First-principles data

Q: What does TASK give for NaCuZrSe3 [Pnma]?
A: The calculated Eg^dir − Eg (TASK) is 0.00 eV.